## Zr<sub>3</sub>SbO<sub>8</sub>(10-1) surface in #1
r²SCAN results
remark: may be polar
surface energy σ: 1.0 J/m²